At the rev-vdW-DF2 level, Mo-site Mn paired with a neighbouring Te vacancy in free-standing ML 2H-MoTe2 (remark: such values missed their lab check) shows a (+/0) charge transition level above the VBM of 0.02 eV, a (+/0) charge transition level below the CBM of 1.09 eV, a (+1/0) charge transition level relative to the vacuum level of -5.06 eV, a (0/-) charge transition level above the VBM of 0.60 eV, a (0/-) charge transition level below the CBM of 0.51 eV and a (0/-1) charge transition level relative to the vacuum level of -4.48 eV.
According to r²SCAN, Si-site Rh in zinc-blende SiGe (ordered alloy, lowest-energy configuration for each charge state) (remark: the same atoms are lower as another defect; the spin is unsure; not checked against measurements) has a (0/-) charge transition level above the VBM of 0.68 eV, a pressure coefficient of the (0/-1) charge transition level with respect to the valence band edge of -6 meV/GPa and a pressure dependence of the (0/-1) level depth below EC, d(EC − ET)/dP of -12 meV/GPa.
According to DD-RSH-CAM, Na on Mo's site in 2H-MoS2 [P63/mmc] has a (0/-) charge transition level above the VBM of 0.13 eV and a (0/-) charge transition level below the CBM of 1.33 eV.
According to HSE06, a Cu interstitial in monoclinic zirconium oxide (remark: a lower state may be missing; less sure for a partly filled d or f shell; the host's gap may be too narrow; this method missed its lab check) has a (3+/2+) charge transition level above the VBM of 0.84 eV, a (3+/2+) charge transition level below the CBM of 4.43 eV, a (2+/+) charge transition level above the VBM of 2.50 eV, a (2+/+) charge transition level below the CBM of 2.76 eV, a (+/-) charge transition level above the VBM of 4.65 eV and a (+/-) charge transition level below the CBM of 0.62 eV.
According to r2SCAN with HSE06 band edges, Si-site Li in 3C-silicon carbide [F-43m] has a (0/-) charge transition level above the VBM of 1.41 eV, a (0/-) charge transition level below the CBM of 0.82 eV, a (-/2-) charge transition level above the VBM of 1.88 eV and a (-/2-) charge transition level below the CBM of 0.34 eV.
According to DD-r2SCAN, a H interstitial adjacent to a H interstitial in wurtzite beryllia (lowest-energy configuration for each charge state) (remark: the pair may not be bound; not checked against measurements) has a (0/2-) charge transition level above the VBM of 8.24 eV, a pressure coefficient of the (0/-2) charge transition level with respect to the valence band edge of 21 meV/GPa and a pressure dependence of the (0/-2) level depth below EC, d(EC − ET)/dP of 29 meV/GPa.
At the PBEsol on r2SCAN geometries level, an extra Mo atom in amorphous HfSiO4 (mean over cells' lowest sites) (remark: not checked against measurements; a learned potential made the glass; charge or spin leaves the guest in some cells) shows a (+/0) charge transition level above the VBM of 3.20 eV.
According to HSE06, N-site C adjacent to the N vacancy in β-silicon nitride [P6_3/m] (lowest-energy configuration for each charge state) (remark: not checked against measurements) has a (0/-) charge transition level above the VBM of 3.51 eV, a pressure coefficient of the (0/-1) charge transition level with respect to the valence band edge of 1 meV/GPa and a pressure dependence of the (0/-1) level depth below EC, d(EC − ET)/dP of 13 meV/GPa.
According to HSE06, P on O's site in α-quartz SiO2 [P3221] (net spin 0 μB at charge +5 and 1 μB at charge +4) (remark: it has rearranged away from the named sites; an unsure charge correction) has a (5+/4+) charge transition level above the VBM of 1.32 eV and a (5+/4+) charge transition level below the CBM of 6.50 eV.
At the DD-PBE0 on r2SCAN geometries level, a single Co impurity in hydrogenated a-SiC with 42% H (average of the lowest-energy sites of the cells) (remark: not checked against measurements; the glass is a bond-switching model; this method may prefer other sites) shows a (+/0) charge transition level above the VBM of 1.71 eV.
At the r2SCAN with HSE06 band edges level, Si-site Zr in sinoite (disilicon dinitride oxide) (remark: less sure for a partly filled d or f shell; the host's gap may be too narrow) shows a (0/2-) charge transition level above the VBM of 5.47 eV and a (0/2-) charge transition level below the CBM of 1.14 eV.
Measurements on Si (Fd-3m) find a defect level above the valence band of 0.75 eV (for Mn, donor (0/+), interstitial) and a defect level below the conduction band of 0.43 eV (for Mn, donor, interstitial). According to DD-r2SCAN, a Mn interstitial in c-silicon (net spin moment: 4 μB for charge +1, 3 μB for charge 0) has a (+/0) charge transition level above the VBM of 0.82 eV and a (+/0) charge transition level below the CBM of 0.33 eV.